r²SCAN+U run on triclinic V₂MgBa₂Si₄O₁₄ in P1, No. 1 finished: energy above hull = 93 meV/atom, density = 3.97 g/cm³
r2SCAN run on tetragonal GaNiY₂ in P4/mmm, No. 123 finished: volume = 21.0 Å³ per atom
r2SCAN run on AgSe in C2/c finished: energy of formation = -0.09 eV per atom
r²SCAN+rVV10 run on C4H16ClN8NpO6 in C2/c finished: field gradient Vzz (Cl) = 4.91 ×10²¹ V/m², field gradient's asymmetry (Cl) = 0.16, quadrupole coupling size (Cl) = 9.69 MHz, highest NQR line (Cl) = 4.87 MHz
r2SCAN run on YRh4B in P6/mmm finished: energy of formation = -0.57 eV per atom
r2SCAN run on tetragonal TcThAsN in P4/nmm, No. 129 finished: electrons per atom (filled shells, Th 6d) = 1.9, band centre from the Fermi level (filled shells, Th 6d) = -3.47 eV, electrons per atom (filled shells, Th 5f) = 0.7, band centre from the Fermi level (filled shells, Th 5f) = -2.24 eV, electrons per atom (filled shells, Tc 4d) = 6.2, band centre from the Fermi level (filled shells, Tc 4d) = -2.33 eV
r2SCAN run on cubic V₃Ta₃C in Fd3̄m, No. 227 finished: interband ε2 (0.5 eV) = 81, interband ε2 (0.75 eV) = 60, interband ε2 (1 eV) = 55, interband ε2 (1.25 eV) = 31, interband ε2 (1.5 eV) = 30, interband ε2 (2 eV) = 33
r²SCAN+SOC run on monoclinic Y₆O₅F₈ in P2₁/c, No. 14 finished: valence spin splitting = 0.00 meV, valence spin splitting coefficient α = 0.00 eV Å, conduction spin splitting = 0.00 meV, conduction spin splitting coefficient α = 0.00 eV Å